First-principles data

r2SCAN meta-GGA gives LaTeF (R-3m) a volume per atom of 28.8 A^3/atom.

r2SCAN meta-GGA predicts that Au2In2TeSe3 (C2) has a formation enthalpy of -0.37 eV per atom.

SevenNet-0 (machine-learned potential) predicts that La4Ga2Al (R-3m) has a lowest optical phonon frequency at Γ (imaginary shown as negative) of 38.92 1/cm.

DFT (PBEsol) predicts that CuIn (P-1) (on the lattice of AuIn) has a total EPC strength λ of 0.806 and a conduction-electron mean free path at room temperature of 6.515 nm.